Calculations on Si-I with WC yield a calculated widest gap near the Fermi level of 0.485 eV and a calculated gap between filled and empty levels of 0.485 eV. In the lab, it shows a band gap of 1.14 eV (undoped).